{"formula": "O-deficient site (V_O) with 2 F added, close to the a-HfO2/a-InGa3Zn2O8 interface", "case": "in the amorphous InGa3Zn2O8, 0.7 Å away from interface 1", "xc": "HSE06", "remark": "one site in one model; a nearby site is lower; a lower state of another sort isn't counted; a lower structure may be missing; not checked against measurements", "binding energy of 2 F atoms relative to separate interstitials 5.4 Å into amorphous InGa3Zn2O8 (positive if bound), Fermi level at the amorphous InGa3Zn2O8 valence-band edge [eV]": -4.84, "binding energy relative to 2 separated F interstitials 5.4 Å deep in amorphous InGa3Zn2O8 (positive for binding), with the Fermi level at the a-InGa3Zn2O8 midgap [eV]": 0.88, "E_bind (>0 if bound) with respect to 2 separate F_i at 5.4 Å inside a-InGa3Zn2O8, EF at the a-InGa3Zn2O8 conduction-band minimum [eV]": 1.96}